## monoclinic YSc4In2N7 [Cm], uniaxial strain ∥ [010]: +2.4%
PBEsol results
longest In–neighbour distance in the first coordination sphere: 2.399 angstrom
average transverse strain: -0.493 %

## InSbTe3 [Cm], at 2 GPa
PBEsol results
longest In–neighbour distance in the first coordination sphere: 2.848 angstrom
(V − V_0)/V_0: -9.408 %

## orthorhombic InAgO [Pma2], uniaxial strain ∥ [010]: +0.8%
rev-vdW-DF2 results
longest In–neighbour distance in the first coordination sphere: 2.173 angstrom
average transverse strain: -0.366 %

## triclinic Al5InAs3P3 [P1], uniaxial strain ∥ [100]: +3.6%
PBEsol results
longest In–neighbour distance in the first coordination sphere: 2.629 angstrom
average transverse strain: -0.913 %

## orthorhombic ordered AgIn0.5Ga0.5Te2 [Fmm2], uniaxial strain ∥ [010]: +2.4%
LDA results
longest In–neighbour distance in the first coordination sphere: 2.828 angstrom
average transverse strain: -0.847 %

## In4AlAs5 [Cm], -1.5% uniaxial strain along [010]
PBEsol results
longest In–neighbour distance in the first coordination sphere: 2.644 angstrom
average transverse strain: 0.436 %

## Y2In2AlN5 [Imm2]
PBE results
longest In–neighbour distance in the first coordination sphere: 2.450 angstrom

## Ag5In4Sn [Cm], -2% biaxial strain in the (010) plane
r²SCAN results
longest In–neighbour distance in the first coordination sphere: 3.651 angstrom
strain component in the direction normal to (010): 3.104 %

## orthorhombic Ti2Au3In3 [Amm2], under an applied pressure of 4.5 GPa
PBEsol results
longest In–neighbour distance in the first coordination sphere: 3.072 angstrom
(V − V_0)/V_0: -3.420 %

## InCuO [Aem2], -1.5% uniaxial strain along [100]
PBEsol results
longest In–neighbour distance in the first coordination sphere: 2.545 angstrom
average transverse strain: 0.906 %

## In4Te2SeS [Fmm2], at 1 GPa
PBEsol results
longest In–neighbour distance in the first coordination sphere: 3.459 angstrom
(V − V_0)/V_0: -4.656 %

## monoclinic ordered In0.375Ga0.5Al0.125As [Pm], +1% (001) biaxial strain
PBE results
longest In–neighbour distance in the first coordination sphere: 2.673 angstrom
strain component in the direction normal to (001): -0.550 %

## monoclinic InGa3Al2N6 [Cm], +3% (001) biaxial strain
LDA results
longest In–neighbour distance in the first coordination sphere: 2.141 angstrom
strain component in the direction normal to (001): -2.447 %

## thortveitite-type indium germanate [C2/m], under an applied pressure of 1.5 GPa
r²SCAN results
longest In–neighbour distance in the first coordination sphere: 2.225 angstrom
(V − V_0)/V_0: -1.023 %

## monoclinic ScCu2InO4 [C2/m], +2% (010) biaxial strain
r²SCAN results
longest In–neighbour distance in the first coordination sphere: 2.240 angstrom
strain component in the direction normal to (010): -1.661 %

## orthorhombic barium indate, uniaxial strain ∥ [100]: -1%
PBEsol results
longest In–neighbour distance in the first coordination sphere: 2.283 angstrom
average transverse strain: 0.391 %

## monoclinic In3GaAl2Sb6 [Cm], uniaxial strain ∥ [100]: -1.2%
PBEsol results
longest In–neighbour distance in the first coordination sphere: 2.807 angstrom
average transverse strain: 0.303 %

## orthorhombic In2NAs [Pmn21], +1.2% (001) biaxial strain
PBE results
longest In–neighbour distance in the first coordination sphere: 2.301 angstrom
strain component in the direction normal to (001): -1.101 %

## orthorhombic In3Na5O4 [Pmm2], uniaxial strain ∥ [010]: -1%
r²SCAN results
longest In–neighbour distance in the first coordination sphere: 2.260 angstrom

## orthorhombic ordered In0.4Ga0.6P0.8As0.2 [Imm2], -0.8% (010) biaxial strain
PBE results
longest In–neighbour distance in the first coordination sphere: 2.551 angstrom
strain component in the direction normal to (010): 0.468 %

## monoclinic ordered In0.625Ga0.375P0.375Sb0.625 [Pm], +1.2% (100) biaxial strain
r²SCAN results
longest In–neighbour distance in the first coordination sphere: 2.843 angstrom
strain component in the direction normal to (100): -1.065 %

## orthorhombic ordered InP0.25As0.5Sb0.25 [Amm2]
PBE results
longest In–neighbour distance in the first coordination sphere: 2.813 angstrom

## triclinic ordered In1.25Ga0.75O3 [P1], +1% (001) biaxial strain
PBE results
longest In–neighbour distance in the first coordination sphere: 2.393 angstrom
strain component in the direction normal to (001): -1.084 %

## monoclinic ordered In0.4Ga0.2Al0.4P [Cm], +1.5% (100) biaxial strain
PBEsol results
longest In–neighbour distance in the first coordination sphere: 2.565 angstrom
strain component in the direction normal to (100): -1.039 %